Simulation summary

crystal  case  method  shortest bond from adsorbate H to surface W [Å]
H adsorbed on the Si-terminated (112) surface of tetragonal WSi2 with 4.8 preadsorbed F atoms per nm²  cell cross-section 1.24 nm^2  rev-vdW-DF2  1.75